crystal, case, functional, maximum bond angle θ(C-Mn-Cl) [deg]
gaseous MnCl(CO)5⁻, "doublet, anion of: pentacarbonylchloromanganese", ωB97X-D3(BJ), 180